Computed values

tetragonal Co₅Fe₃ (#139) by AM05 (remark: doubtful: it includes the strain energy of another functional's geometry) → E_f 0.05 eV per atom
monoclinic Mo₃W₆Nb₂ (#12) by PBEsol → θD from elastic constants 390.7 K
tetragonal Mn₂NiTe₄ (#141), substitutional Fe on the Ni site, substituted fraction x = 1/4 by PBEsol (remark: doubtful) → near-Fermi-level density of states (DOS, window half-width ≈ 0.4 eV) 0.693 states/eV per atom, spin polarization near the Fermi level -4.27 %, total spin magnetic moment of the cell 19.17 Bohr magnetons, maximum atom-resolved spin moment 2.988 Bohr magnetons
monoclinic ZrHf₄C₂N₃ (#12), (1 0 0) surface, 18.6 Å slab by PET-OMAD-S (machine-learned potential) → E_surf 3.05 J/m^2
triclinic Pd₈V₂As (#2), substitutional Au on the Pd site (next to 1 As), substituted fraction x = 1/24 by r2SCAN → ΔE_sub 0.52 eV
TiRuRhAl (F-43m) by mBEEF → near-Fermi-level density of states (DOS, window half-width ≈ 0.4 eV) 0.101 states/eV per atom
tetragonal AlY₂CaO (#123) by PBEsol → near-Fermi-level density of states (DOS, window half-width ≈ 0.4 eV) 0.426 states/eV per atom, polycrystalline shear modulus in the Voigt-Reuss-Hill approximation 57.69 GPa, Hill Young's modulus EH 139.4 GPa, single-crystal elastic constant C11 164.5 GPa, single-crystal elastic constant C12 49.05 GPa, single-crystal elastic constant C13 38.10 GPa
Ru3Pt2CuAl2 (P4/mmm) by r2SCAN → calculated bandgap energy 0.00 eV